Calculated properties

| Crystal | Case | Functional | Remark | Result |
|---|---|---|---|---|
| amorphous In-Ga-Zn oxide (In:Ga:Zn = 3:1:2) | O atom (bonded to 2 In and 2 Zn; 3.57 Å from the defect) at an O vacancy with one H 2.8 Å away (charge -1; as H on metal; the missing O was bonded to 2 In, 1 Ga and 1 Zn; the metals nearest to the vacant site are In at 1.5 Å, In at 2.1 Å, Zn at 2.2 Å, Ga at 2.2 Å and Ga at 3.4 Å) | HSE06 on r²SCAN geometries | such values missed their lab check; a learned potential made the glass; metals trap two of the electrons, and in HSE06 such forms are almost never as stable as charge +1 | ¹⁷O quadrupole coupling C_Q (eQV_zz/h) -3.15 MHz |
| a-InGaZnO (In:Ga:Zn = 5:1:3) | O atom (bonded to 3 In and 1 Zn at 2.04 to 2.27 Å), pristine structure from quench run 6 | r²SCAN with semicore states | such values missed their lab check; a learned potential made the glass | ¹⁷O quadrupole coupling C_Q (eQV_zz/h) 1.78 MHz |
| amorphous ternary oxide containing gallium and zinc in a mole ratio of 1 to 5 | O atom (bonded to 3 Zn; to 1 Ga and 3 Zn without the defect; 1.99 Å from the defect) at an O vacancy (charge +2; the missing O was bonded to 1 Ga and 2 Zn; nearest metals Zn at 1.8 Å, Zn at 1.8 Å, Ga at 2.9 Å, Zn at 3.1 Å and Zn at 3.5 Å) | HSE06 on r²SCAN geometries | such values missed their lab check; a learned potential made the glass | ¹⁷O quadrupole coupling C_Q (eQV_zz/h) 3.84 MHz |
| amorphous Ga-Zn oxide (Ga:Zn = 2:1) | O atom (bonded to 2 Ga and 1 Zn; 3.09 Å from the defect) at an O vacancy (charge +2; the missing O was bonded to 2 Ga and 2 Zn; nearest metals Ga at 2.1 Å, Zn at 2.2 Å, Ga at 2.4 Å, Ga at 3.5 Å and Zn at 3.5 Å) | LAK on r²SCAN geometries | such values missed their lab check; a learned potential made the glass; includes a lasting rearrangement of the glass; the sign means little, as η is near 1 | ¹⁷O quadrupole coupling C_Q (eQV_zz/h) -4.50 MHz |
| amorphous ternary oxide containing indium and gallium in a mole ratio of 1 to 5 | O atom (bonded to 3 Ga; 2.26 Å from the defect) at an O vacancy (charge +2; the missing O was bonded to 1 In and 2 Ga; nearest metals In at 1.9 Å, Ga at 2.0 Å, Ga at 2.6 Å, Ga at 2.7 Å and In at 3.3 Å) | DFT-r2SCAN | such values missed their lab check; a learned potential made the glass; includes a lasting rearrangement of the glass | ¹⁷O quadrupole coupling C_Q (eQV_zz/h) 6.24 MHz; asymmetry parameter η of the electric field gradient tensor 0.29 |
| amorphous In-Ga-Zn oxide (In:Ga:Zn = 2:1:1) | O atom (bonded to 4 In; 3.69 Å from the defect) at interstitial H (charge -1; as a hydroxyl; nearest metals Zn at 2.6 Å, In at 2.7 Å, In at 3.0 Å, In at 3.1 Å and In at 3.1 Å) | LAK on r²SCAN geometries | such values missed their lab check; a learned potential made the glass; metals trap two of the electrons, and in HSE06 such forms are almost never as stable as charge +1; includes a lasting rearrangement of the glass | ¹⁷O quadrupole coupling C_Q (eQV_zz/h) -2.45 MHz |
| a-InGaZnO (In:Ga:Zn = 2:1:3) | O atom (bonded to 2 In and 2 Zn at 1.97 to 2.23 Å), pristine structure from quench run 5 | LAK on r²SCAN geometries | such values missed their lab check; a learned potential made the glass; the sign means little, as η is near 1 | ¹⁷O quadrupole coupling C_Q (eQV_zz/h) -1.05 MHz |
| amorphous In-Ga-Zn oxide (In:Ga:Zn = 1:4:1) | O atom (bonded to 2 Ga and 1 Zn; 3.00 Å from the defect) at an O vacancy holding one H (charge +1; as H on metal; the missing O was bonded to 1 In, 2 Ga and 1 Zn; nearest metals Ga at 1.8 Å, Zn at 2.1 Å, Ga at 2.3 Å, In at 2.4 Å and Ga at 3.5 Å) | LAK on r²SCAN geometries | such values missed their lab check; a learned potential made the glass | ¹⁷O quadrupole coupling C_Q (eQV_zz/h) 3.27 MHz |
| amorphous In-Zn oxide (In:Zn = 5:1) | O atom (bonded to 3 In; to 4 In without the defect; 2.59 Å from the defect) at an O vacancy (charge +2; the missing O was bonded to 2 In and 1 Zn; nearest metals Zn at 2.1 Å, In at 2.5 Å, In at 2.5 Å, Zn at 2.6 Å and In at 3.4 Å) | DFT-r2SCAN | such values missed their lab check; a learned potential made the glass | ¹⁷O quadrupole coupling C_Q (eQV_zz/h) 5.22 MHz; asymmetry parameter η of the electric field gradient tensor 0.30 |
| amorphous ternary oxide containing indium and gallium in a mole ratio of 1 to 1 | O atom (bonded to 2 In and 1 Ga; 2.80 Å from the defect) at an O vacancy (charge +2; the missing O was bonded to 3 In; nearest metals In at 2.7 Å, In at 2.7 Å, Ga at 2.8 Å, In at 2.9 Å and In at 3.2 Å) | DFT-r2SCAN | such values missed their lab check; a learned potential made the glass | ¹⁷O quadrupole coupling C_Q (eQV_zz/h) 4.69 MHz; asymmetry parameter η of the electric field gradient tensor 0.43 |
| amorphous Ga2O3 | O atom (bonded to 3 Ga at 1.85 to 1.94 Å), defect-free, quenched sample 6 | r²SCAN with semicore states | such values missed their lab check; a learned potential made the glass | ¹⁷O quadrupole coupling C_Q (eQV_zz/h) 4.34 MHz |
| amorphous ternary oxide containing indium and zinc in a mole ratio of 1 to 1 | O atom (bonded to 1 In and 3 Zn; 2.92 Å from the defect) at interstitial H (charge -1; as H on metal; nearest metals Zn at 1.7 Å, Zn at 1.8 Å, Zn at 2.8 Å, Zn at 3.1 Å and In at 3.5 Å) | LAK on r²SCAN geometries | such values missed their lab check; a learned potential made the glass; usually not the lowest form at this charge; the sign means little, as η is near 1 | ¹⁷O quadrupole coupling C_Q (eQV_zz/h) -2.47 MHz |
| amorphous ternary oxide containing indium and gallium in a mole ratio of 3 to 1 | O atom (bonded to 3 In at 2.11 to 2.14 Å), pristine structure from quench run 5 | r²SCAN with semicore states | such values missed their lab check; a learned potential made the glass | ¹⁷O quadrupole coupling C_Q (eQV_zz/h) 4.22 MHz |
| amorphous Ga-Zn oxide (Ga:Zn = 1:1) | O atom (bonded to 1 Ga and 2 Zn at 1.80 to 1.94 Å) (the higher in coupling of 2 such), defect-free, quenched sample 7 | LAK on r²SCAN geometries | such values missed their lab check; a learned potential made the glass | ¹⁷O quadrupole coupling C_Q (eQV_zz/h) 4.03 MHz |
| amorphous In-Ga-Zn oxide (In:Ga:Zn = 5:1:6) | O atom (bonded to 1 In, 1 Ga and 2 Zn; 3.39 Å from the defect) at an O vacancy (charge 0; the missing O was bonded to 4 Zn; nearest metals Zn at 1.6 Å, Zn at 1.6 Å, Zn at 1.7 Å, Zn at 2.1 Å and Ga at 3.5 Å) | DFT-r2SCAN | such values missed their lab check; a learned potential made the glass | ¹⁷O quadrupole coupling C_Q (eQV_zz/h) -1.51 MHz; asymmetry parameter η of the electric field gradient tensor 0.78 |
| amorphous ternary oxide containing indium and zinc in a mole ratio of 2 to 1 | O atom (bonded to 2 In and 2 Zn; to 2 In and 1 Zn without the defect; 1.58 Å from the defect) at an O vacancy (charge +2; the missing O was bonded to 2 In and 1 Zn; nearest metals Zn at 1.5 Å, In at 2.1 Å, Zn at 2.7 Å, In at 2.9 Å and Zn at 3.1 Å) | DFT-r2SCAN | such values missed their lab check; a learned potential made the glass; the sign means little, as η is near 1 | ¹⁷O quadrupole coupling C_Q (eQV_zz/h) 3.92 MHz; asymmetry parameter η of the electric field gradient tensor 0.98 |
| a-InGaZnO (In:Ga:Zn = 3:2:1) | O atom (bonded to 4 In at 2.09 to 2.36 Å), pristine structure from quench run 5 | LAK on r²SCAN geometries | such values missed their lab check; a learned potential made the glass | ¹⁷O quadrupole coupling C_Q (eQV_zz/h) 1.14 MHz |
| a-InGaZnO (In:Ga:Zn = 2:1:2) | O atom (bonded to 2 In and 1 Zn; 2.79 Å from the defect) at an O vacancy with one H 2.1 Å away (charge -1; as H on metal; the missing O was bonded to 3 In and 1 Zn; the metals nearest to the vacant site are Zn at 1.7 Å, In at 1.7 Å, In at 2.1 Å, In at 2.6 Å and Zn at 3.6 Å) | DFT-r2SCAN | such values missed their lab check; a learned potential made the glass; it may ionize in a larger cell; metals trap two of the electrons, and in HSE06 such forms are almost never as stable as charge +1 | ¹⁷O quadrupole coupling C_Q (eQV_zz/h) 2.86 MHz; asymmetry parameter η of the electric field gradient tensor 0.76 |
| amorphous In-Ga oxide (In:Ga = 1:2) | O atom (bonded to 1 In and 2 Ga; 3.44 Å from the defect) at interstitial H (charge +1; as a hydroxyl; nearest metals Ga at 2.4 Å, Ga at 2.5 Å, In at 2.5 Å, Ga at 2.6 Å and In at 2.8 Å) | HSE06 on r²SCAN geometries | such values missed their lab check; a learned potential made the glass | ¹⁷O quadrupole coupling C_Q (eQV_zz/h) -5.10 MHz |
| amorphous Ga-Zn oxide (Ga:Zn = 1:2) | O atom (bonded to 2 Ga and 2 Zn; 2.80 Å from the defect) at an O vacancy (charge +2; the missing O was bonded to 1 Ga and 3 Zn; nearest metals Zn at 2.1 Å, Ga at 2.3 Å, Zn at 2.5 Å, Zn at 2.7 Å and Zn at 2.9 Å) | LAK on r²SCAN geometries | such values missed their lab check; a learned potential made the glass; includes a lasting rearrangement of the glass | ¹⁷O quadrupole coupling C_Q (eQV_zz/h) -3.74 MHz |
| a-InGaZnO (In:Ga:Zn = 2:3:1) | O atom (bonded to 2 In and 1 Ga; 3.71 Å from the defect) at an O vacancy holding one H (charge -1; as H on metal; the missing O was bonded to 2 In and 2 Ga; nearest metals Ga at 1.8 Å, In at 2.4 Å, Ga at 2.5 Å, In at 3.1 Å and In at 3.3 Å) | LAK on r²SCAN geometries | such values missed their lab check; a learned potential made the glass; it may ionize in a larger cell; metals trap two of the electrons, and in HSE06 such forms are almost never as stable as charge +1 | ¹⁷O quadrupole coupling C_Q (eQV_zz/h) 5.66 MHz |
| amorphous In-Ga oxide (In:Ga = 2:1) | O atom (bonded to 2 In and 1 Ga; 3.54 Å from the defect) at an O vacancy (charge +2; the missing O was bonded to 1 In and 2 Ga; nearest metals Ga at 2.1 Å, In at 2.2 Å, Ga at 2.6 Å, Ga at 2.8 Å and In at 3.6 Å) | LAK on r²SCAN geometries | such values missed their lab check; a learned potential made the glass; includes a lasting rearrangement of the glass; the sign means little, as η is near 1 | ¹⁷O quadrupole coupling C_Q (eQV_zz/h) -4.75 MHz |
| a-InGaZnO (In:Ga:Zn = 1:3:6) | O atom (bonded to 1 Ga and 2 Zn at 1.83 to 1.97 Å) (the higher in coupling of 2 such), pristine structure from quench run 8 | LAK on r²SCAN geometries | such values missed their lab check; a learned potential made the glass | ¹⁷O quadrupole coupling C_Q (eQV_zz/h) 3.87 MHz |
| amorphous ternary oxide containing gallium and zinc in a mole ratio of 5 to 1 | O atom (bonded to 2 Ga and 1 Zn; 3.63 Å from the defect) at interstitial H (charge +1; as a hydroxyl; nearest metals Ga at 2.3 Å, Zn at 2.4 Å, Zn at 2.8 Å, Ga at 3.0 Å and Ga at 3.3 Å) | HSE06 on r²SCAN geometries | such values missed their lab check; a learned potential made the glass | ¹⁷O quadrupole coupling C_Q (eQV_zz/h) 5.34 MHz |